[DFT-PBEsol] Pd6AlSn (space group Amm2): average DOS within approximately ±0.4 eV of the Fermi level = 0.643 states/eV per atom
[SCAN] Ba2SrZr2PbO9 (space group P-3m1): calculated lowest direct band-gap energy E_dir = 3.793 eV
[DFT-PBEsol] InGa3Al3P7 (space group R3m): heat of formation = -0.44 eV atom⁻¹
[DFT (LDA)] TlIF6 (space group R-3m): me* = 1.24 m0